B3LYP-D4/C-PCM with 12 explicit outer waters gives the [Mn(NO3)2(H2O)4] species in an aqueous medium (pentagonal bipyramidal, sextet, ligand bound by 3 O; ligand, in any protonation state: nitrate) a ⟨r(Mn–O_lig)⟩ of 2.411 Å, a ⟨r(Mn–OH2)⟩ of 2.211 Å, a nHB donated to outer-shell waters of 6 and a number of hydrogen bonds donated to the solute by outer-shell water molecules of 7.
HSE06 ΔSCF predicts that an N atom (bonded to 1 H at 1.02 Å and 2 Si at 1.72 to 1.75 Å; 2.5 Å from the defect's centre; 2.6 Å into the amorphous Si3N4 from the interface at the Ga face (0001) of GaN) at an N dangling bond (backed by two Si and one Ga) (charge 0; spin moment 1 μB; 1.1 Å into the amorphous Si3N4 from the interface at the Ga face (0001) of GaN) in a stack of Si3N4/GaN (polar faces) (remark: atoms' shifts narrowly missed their lab check; one small model of the interface; the mean of any spin-split line; includes this model's interface dipole) has a N 1s BE shift (reference: mean line position inside defect-free GaN) of 0.35 eV.
r2SCAN gives an O atom (bonded to 2 Ga and 2 Zn; 3.08 Å from the defect) at an O vacancy (charge 0; the missing O was bonded to 3 Ga; nearest metals Ga at 1.2 Å, Ga at 1.7 Å, Ga at 2.6 Å, Ga at 3.1 Å and Ga at 3.1 Å) in a-GaZnO (Ga:Zn = 5:1) (remark: such values missed their lab check; a learned potential made the glass; includes a lasting rearrangement of the glass) a C_Q(¹⁷O) of 3.16 MHz and an asymmetry parameter η of the electric field gradient tensor of 0.17.
RPBE//rev-vdW-DF2 gives AlCl3 adsorbate on gamma-TiAl(110) (Al termination) precovered with I at 6.6 nm⁻² (A = 1.37 nm²) (remark: the same calculation in rev-vdW-DF2 missed its lab check on clean surfaces; the surface itself rearranges; may include a further rebuilding of the surface) an adsorption energy ΔE_ads (exothermic negative) of -0.09 eV.
B3LYP-D4/C-PCM predicts that the third transition state in the aqueous cleavage of the Si-O bond of SiF3-OAl(OH)2(H2O) (a cluster model of a silicate of Al) by water (helped by H3PO4) (3 further explicit waters, etchant at 1 mol/L, associative path; at this point: H transfer) has a Si–O_LG distance (LG: leaving group) of 1.795 Å and an imaginary frequency magnitude of 680 1/cm.
r²SCAN on HSE06 geometries gives a nearest-neighbor Hf_Ga–Zn_Ga pair in β-Ga2O3 (No. 12) (charge +1, spin 1/2, on the Ga site with 4 O at a mean 1.84 Å and the Ga site with 6 O at a mean 2.00 Å, about C1 symmetry, nucleus: Ga with 4 O at 1.82 to 1.87 Å, 3.19 Å from the atom with the most spin) (remark: the sign means little, as η is near 1) a nuclear quadrupole coupling constant (NQCC) of gallium-69 of 18.9 MHz.
LC-ωPBE-D3(BJ)/SMD//B3LYP-D4 gives the aqueous cleavage of the Si-Ge bond of Si(GeH3)(OH)2-GeH3 (a cluster model of SiGe) by water (2 further explicit waters, in pure water, an alternative to the lowest path found, direct path with no adduct) (remark: this method missed its lab check; ωB97M-V's barriers for Ge and SiGe are far above those from measured etch rates) a Gibbs energy of activation at 25 °C taken as the largest increase from the reactants or any preceding minimum of 102.3 kJ mol⁻¹.
r2SCAN predicts that cleavage along a (110) plane decorated with H interstitials in GaAs (No. 216) (4.4 H/nm² (1 per in-plane primitive cell), charge-neutral cell, cleavage between planes 2.00 Å apart, Ga and As outermost on both faces, H in the intact crystal before cleaving) (remark: the guests' form in the crystal is probably only metastable; on a k-mesh that may miss the band edges) has a theoretical band gap including any defect levels of 0.00 eV.